{"compound": "Ca2MgPd2", "space_group": "C2/m, no. 12", "method": "DFT-HSE06", "calculated energy gap [eV]": 0.0}
{"compound": "La2Al3C", "space_group": "Imm2", "method": "MS0", "calculated energy gap [eV]": 0.0}
{"compound": "Zr3HfTi2Ge2Si", "space_group": "Amm2, no. 38", "method": "r²SCAN+SOC", "calculated energy gap [eV]": 0.0}
{"compound": "TaNbCu3Al3", "space_group": "P4mm, no. 99", "system": "+1.5% biaxial strain in the (001) plane", "method": "r²SCAN+D3(BJ)-ATM", "calculated energy gap [eV]": 0.0}